First-principles data

formula  space group  case  functional  remark  result
Ga3AlP4  P-43m  niobium substitutional on aluminum, an ordered alloy  DFT-HSE06  a charge may not be stable  max. stable charge state q 2 e; lower end of the stable charge-state range -1 e
In3AlAs4  P-43m  bismuth substitutional on indium, an ordered alloy  DFT-HSE06  a charge may not be stable  max. stable charge state q 2 e
Ga7AlAs8  F-43m  interstitial ruthenium, an ordered alloy  DD-RSH-CAM  a lower state may be missing; a charge may not be stable; this method missed its lab check  max. stable charge state q 2 e
tungstia  P2_1/c  rhenium substitutional on tungsten  r²SCAN with HSE06 band edges  a further charge may be stable  max. stable charge state q 1 e; lower end of the stable charge-state range 0.00 e
zinc-blende InSb  F-43m  Cd on In's site  DD-RSH-CAM  this method missed its lab check  max. stable charge state q 0.00 e; lower end of the stable charge-state range -1 e
B3 aluminium antimonide  -  iodine substitutional on antimony  r²SCAN+rVV10 with HSE06 band edges  a further charge may be stable  max. stable charge state q 2 e; lower end of the stable charge-state range 0.00 e
wurtzite beryllium monoxide  P6_3mc  cerium substitutional on beryllium  DFT-HSE06  not checked against measurements  max. stable charge state q 2 e; lower end of the stable charge-state range -3 e
rhombohedral barium metatitanate  R3m  lanthanum substitutional on barium  DFT-HSE06  a further charge may be stable; this method missed its lab check  max. stable charge state q 1 e; lower end of the stable charge-state range 0.00 e
Cl_S (inner site) in free-standing monolayer TiS3  -  -  dielectric-dependent range-separated hybrid r²SCAN  -  upper limit of the stable charge-state range 1 e; lowest accessible stable charge state q 0.00 e
cubic zinc monosulfide  -  tungsten substitutional on zinc  r²SCAN with HSE06 band edges  a further charge may be stable; a charge may not be stable  max. stable charge state q 3 e
Pb2ZrTiO6  R3m  P on O's site, on the 9b site with 1 Zr + 1 Ti + 1 Pb neighbours at a mean 2.19 Å  r²SCAN with HSE06 band edges  this method missed its lab check  max. stable charge state q 7 e
3C-SiC  F-43m  interstitial Au  DFT-HSE06  a lower state may be missing; the guest may have taken a host atom's site; this method missed its lab check  max. stable charge state q 2 e